DFT results

HSE06+D3 gives In1 Mg2 N4 P1 (Pc, monoclinic) a computed minimum direct band gap of 3.98 eV, a volumetric mass density of 4.48 g/cm^3 and an energy above the convex hull of competing phases of 17 meV per atom.
r2SCAN meta-GGA gives Mg2AlSbN4 (Pmn21) a formation energy of -0.81 eV atom⁻¹.
r²SCAN+rVV10 predicts that the (10-10) surface of Rh2In5 (P63/mmc) has a surface formation energy of 1.01 J m⁻².
HSE06 with spin-orbit coupling where it matters, at 300 K predicts that TiSn4O10 (P-421m) (carriers: holes) has a hole density-of-states effective mass (HSE06) of 2.68 mₑ.
r²SCAN+rVV10 predicts that the (114) surface of MgCd2ZnS4 (I-4) has a surface formation energy of 0.86 J m⁻².
r2SCAN meta-GGA gives Cu2 Mg1 Si1 Te4 (I-42m, tetragonal) a bulk modulus B0 of 52 GPa.
Boltzmann equation in r²SCAN+U, with Ni's mass set to 24.3 predicts that spinel Ni2GeO4 (temperature: 300, mass of: Ni, mass: 24.3) (remark: without scattering by spins) has a directionally averaged κL at room temperature from the r2SCAN+U phonon BTE with one element's mass altered of 35.97 W/(m·K), a phonon thermal conductivity κph in the best heat-conducting direction at room temperature with the mass of one atomic species altered (Boltzmann transport, r2SCAN with a Hubbard U correction) of 35.97 W/(m·K), a r2SCAN+U BTE phonon thermal conductivity κph in the direction of poorest heat conduction at room temperature, with one element's atomic mass changed of 35.97 W/(m·K), a max/min anisotropy of κ_lat at room temperature from the r2SCAN+U phonon BTE with mass substitution on one element of 1.00, a mean lattice thermal conductivity κl at room temperature with all elements monoisotopic and one assigned a different mass (Boltzmann transport, r2SCAN with a Hubbard U) of 37.77 W/(m·K) and an a-axis lattice thermal conductivity at room temperature (BTE, r2SCAN+U, atomic mass of one element modified) of 35.97 W/(m·K).
r2SCAN meta-GGA gives SrPdCu (Imma) a volume of 19.4 Å³ per atom.
r2SCAN meta-GGA gives YAg3O4 (Pm-3n) a formation energy of -1.12 eV atom⁻¹.
r2SCAN meta-GGA gives a (10-4)-oriented Cu2 O7 Sr4 surface (P2_1/c, monoclinic) a surface formation energy of 0.90 J m⁻².
r2SCAN meta-GGA predicts that Ge4 Sc5 (Cmce, orthorhombic) has a plasma energy ħω_p (r2SCAN) of 2.64 eV, a r2SCAN resistivity of a square wire of width 8 nm at room temperature of 55.3 μΩ-cm, a ρph(77 K) from Ziman's formula with r2SCAN of 6.96 μΩ-cm, a Drude momentum relaxation time at room temperature calculated with r²SCAN of 13.8 fs, a temperature coefficient of the phonon-limited resistivity at room temperature in r2SCAN of 0.371 % per K and a resistivity anisotropy ρ_max/ρ_min of 4.62.
r²SCANh predicts that B2 Be2 Ca1 F1 Na1 O6 (Cc, monoclinic) has a static dielectric constant ε0 of 7.5.
r²SCAN+rVV10 predicts that a (112)-oriented Bi2 Cd1 Sr1 surface (I4/mmm, tetragonal) has a surface formation energy of 0.71 J m⁻².
r²SCAN+rVV10 gives Dy3 O3 Sb1 (C2/m, monoclinic) a volume of 18.3 Å³ per atom.
r2SCAN meta-GGA predicts that Er2 Ni2 Sn1 (P4/mbm, tetragonal) has a formation energy of -0.62 eV atom⁻¹.
r2SCAN meta-GGA gives Pb4 S4 Sn1 Te1 (R3m, rhombohedral) a volume of 27.7 Å³ per atom.
r²SCAN+rVV10 gives Cs2ScInF6 (Fm-3m) a maximum acousto-optic figure of merit M2 for longitudinal waves of 11.80 10⁻¹⁵ s³/kg, a largest Brillouin scattering figure of merit n⁷p²/ρv of 145 10⁻⁹ m² s/kg, a pressure coefficient of the mean refractive index of 14.05 10⁻³ per GPa and a stress-optical constant C_max of 13.14 per TPa.
HSE06 hybrid DFT predicts that Au1 Cl4 Cs1 (C2/c, monoclinic) has a computed minimum direct band gap of 3.06 eV.
HSE06 hybrid DFT gives Magnéli phase V4O7 (remark: without scattering by spins) a 300 K lattice thermal conductivity (LTC) along a from the Peierls–Boltzmann equation using HSE06 of 11.60 W/(m·K), a BTE-calculated LTC along the b axis at room temperature using HSE06 of 11.67 W/(m·K), a c-axis lattice thermal conductivity at room temperature from the Boltzmann transport equation with HSE06 of 12.21 W/(m·K), an average lattice thermal conductivity without isotope scattering at room temperature from the Boltzmann transport equation using HSE06 of 12.06 W/(m·K) and a largest principal value of the lattice thermal conductivity tensor at room temperature (HSE06, phonon BTE) of 13.84 W/(m·K).
r2SCAN meta-GGA gives a (101)-oriented Al1 O5 Ti2 surface (C2/m, monoclinic) a WF of 3.33 eV.
HSE06+D3 predicts that Cu1 S3 Tl1 Zr1 (Cmcm, orthorhombic) has a volume of 20.2 Å³ per atom.
phonons alone in r²SCAN, at 300 K gives La4 S3 (Cmmm, orthorhombic) a r2SCAN electron mean free path at room temperature, including any spin-orbit correction of 5.9 nm and an electron-phonon resistivity ρe-ph at room temperature of 49.77 μΩ-cm.
r2SCAN meta-GGA gives Zr4ON (I41md) a volumetric mass density of 6.81 g/cm^3, an energy above the convex hull of competing phases of 21 meV per atom, a cohesive energy of the solid of 6.72 eV atom⁻¹ and an electronic DOS g(EF) of 0.38 per eV per atom.
r²SCAN, from the optical spectrum gives In1 Li2 Mg1 (Fm-3m, cubic) a Drude plasma energy ħω_p of 6.72 eV.
harmonic phonons (r²SCAN, with PBEsol+U's Born charges) predicts that O3 Tl1 U1 (Pm-3m, cubic) has a zero-point energy EZP from r2SCAN phonons of 40.9 meV per atom, a highest phonon frequency calculated with r2SCAN of 780 cm⁻¹, a minimum r2SCAN phonon frequency at cell-doubling zone-boundary points (negative if imaginary) of 48 cm⁻¹, a ratio of upper to lower edge energy of the lowest-energy phonon gap with the r2SCAN meta-GGA (taken as 1 if gapless) of 1.56, a 1D u_rms(Tl) at 0 K (r2SCAN) of 0.0406 Å and a thallium phonon band centre ωav (r2SCAN) of 53 cm⁻¹.
DD-r²SCANH with spin-orbit coupling predicts that double perovskite Ca2ScSbO6 has a DD-r2SCANH minimum direct gap minus fundamental gap of 0.19 eV.
r2SCAN meta-GGA predicts that Mg2 Sc3 Tc1 (P-3m1, trigonal) has a formation energy of -0.07 eV atom⁻¹.
HSE06 hybrid DFT gives As2 Be1 (I4_122, tetragonal) a computed minimum direct band gap of 1.63 eV.
r²SCAN+rVV10 predicts that a (001)-oriented As1 Nb1 O5 surface (P4/n, tetragonal) has a surface formation energy of 0.59 J m⁻².
r2SCAN meta-GGA gives CaAl2Si2-type BaCd2As2 a formation energy of -0.81 eV atom⁻¹.
r2SCAN meta-GGA gives Hf6 N1 Zr3 (Cmc2_1, orthorhombic) a magnetic moment of 0.00 μ_B/atom.
r2SCAN meta-GGA gives a (111)-oriented Ag1 Ca1 O4 P1 surface (Cmcm, orthorhombic) (remark: may be polar) a surface formation energy of 1.06 J m⁻².